Task: estimate the PET-OMAD-S (machine-learned potential) result for Ag3Zn (Fm-3m).
Answer: elastic modulus C11 104.8 GPa, elastic modulus C12 112.1 GPa and elastic modulus C44 48.76 GPa

Task: estimate the MACE-MPA-0 (machine-learned potential) result for RbYbS2 (P63/mmc) (remark: doubtful: it relaxed to a cell whose proportions differ from the given one's by over 8%).
Answer: elastic modulus C11 23.98 GPa, elastic modulus C12 23.69 GPa, elastic modulus C13 18.38 GPa, elastic modulus C33 35.32 GPa and elastic modulus C44 10.02 GPa

Task: estimate the GGA-PBEsol result for Ti2TaV3C4 (P-3m1) (remark: doubtful: the cell is unstable against strain in DFT).
Answer: elastic modulus C11 391.8 GPa, elastic modulus C12 72.16 GPa, elastic modulus C13 106.3 GPa, elastic modulus C33 355.3 GPa and elastic modulus C44 -197.0 GPa

Q: What does r2SCAN meta-GGA give for AgBr3 (R-3m)?
A: The elastic modulus C11 is 25.67 GPa, the elastic modulus C12 is 16.57 GPa, the elastic modulus C13 is 29.16 GPa, the elastic modulus C33 is 101.7 GPa and the elastic modulus C44 is -3.32 GPa.

Q: What does GGA-PBEsol give for Mn2FeSi (F-43m) (remark: doubtful)?
A: The elastic modulus C11 is 388.3 GPa, the elastic modulus C12 is 187.7 GPa, the elastic modulus C44 is 183.0 GPa, the Poisson's ratio νH in the Hill approximation is 0.262, the longitudinal wave speed cL in a polycrystal is 7.660 km/s and the transverse sound velocity vt of the polycrystalline aggregate is 4.348 km/s.

Task: estimate the MACE-MPA-0 (machine-learned potential) result for LuGe3O6H3 (R3m) (remark: doubtful: it relaxed to a cell whose proportions differ from the given one's by over 8%).
Answer: elastic modulus C11 23.36 GPa, elastic modulus C12 34.97 GPa, elastic modulus C13 4.34 GPa, elastic modulus C33 25.86 GPa and elastic modulus C44 -7.01 GPa

Task: estimate the SevenNet-l3i5 (machine-learned potential) result for Ni2Pd4Cu3In3 (P3m1).
Answer: elastic modulus C11 170.2 GPa, elastic modulus C12 119.0 GPa, elastic modulus C13 93.97 GPa, elastic modulus C33 214.8 GPa and elastic modulus C44 7.22 GPa

Task: estimate the PET-OMat-S (machine-learned potential) result for Ni8AgIn3 (P-6m2).
Answer: elastic modulus C11 179.5 GPa, elastic modulus C12 186.7 GPa, elastic modulus C13 60.42 GPa, elastic modulus C33 294.1 GPa and elastic modulus C44 12.43 GPa

Q: What does DFT-LDA give for MoAl2 (I4/mmm) (on the lattice of CoAl2) (remark: doubtful: differences from other cells or methods may come from unequal k-meshes, smearings or other settings)?
A: The elastic modulus C11 is 251.3 GPa, the elastic modulus C12 is 410.5 GPa, the elastic modulus C13 is 269.0 GPa, the elastic modulus C33 is 434.7 GPa and the elastic modulus C44 is 150.2 GPa.

Q: What does r2SCAN meta-GGA give for Hg5Cu3 (P4/mmm) (remark: doubtful: the cell is unstable against strain in DFT)?
A: The elastic modulus C11 is 76.62 GPa, the elastic modulus C12 is 80.43 GPa, the elastic modulus C13 is 62.63 GPa, the elastic modulus C33 is 71.03 GPa and the elastic modulus C44 is -42.40 GPa.

Q: What does PET-OMAD-S (machine-learned potential) give for CdAu4As2 (R-3m)?
A: The elastic modulus C11 is 136.8 GPa, the elastic modulus C12 is 125.1 GPa, the elastic modulus C13 is 78.41 GPa, the elastic modulus C33 is 108.1 GPa and the elastic modulus C44 is -2.11 GPa.

Q: What does PET-OMat-S (machine-learned potential) give for Ga4B3N6As (R3m)?
A: The elastic modulus C11 is 74.80 GPa, the elastic modulus C12 is 336.2 GPa, the elastic modulus C13 is 92.56 GPa, the elastic modulus C33 is 421.6 GPa and the elastic modulus C44 is -4.55 GPa.